CaCu2NaS4Y (space group No. 111)
functional: PET-OMAD-S (machine-learned potential)
highest zone-centre vibration of the computed cell: 381.9 cm⁻¹

Sn2TeSe (space group P4/mmm)
functional: SevenNet-l3i5 (machine-learned potential)
highest zone-centre vibration of the computed cell: 88.04 cm⁻¹

BrCs4FH2 (space group No. 47)
functional: DFT (LDA)
highest zone-centre vibration of the computed cell: 669.9 cm⁻¹

Rb2ZrBr5Cl (space group I4mm)
functional: DFT-PBEsol
highest zone-centre vibration of the computed cell: 302.5 cm⁻¹
energy of mixing from Rb2ZrBr6 and Rb2ZrCl6 in the Fm-3m structure: 1.557 meV/atom

Cd2HgS4Sn (space group No. 82)
functional: PET-OMAD-S (machine-learned potential)
highest zone-centre vibration of the computed cell: 277.8 cm⁻¹

Sn5GeSi6N16 (space group P1)
functional: DFT-r2SCAN
highest zone-centre vibration of the computed cell: 997.7 cm⁻¹
energy of mixing from Ge3Si3N8 and Sn3Si3N8 in the Cc structure: -11.16 meV/atom

Ca3FeO8PtSr (space group No. 38)
functional: CHGNet 0.3.0 (machine-learned potential)
highest zone-centre vibration of the computed cell: 684.4 cm⁻¹

Cd3Hg2O6Zn (space group No. 8)
functional: DFT-PBEsol
highest zone-centre vibration of the computed cell: 647.8 cm⁻¹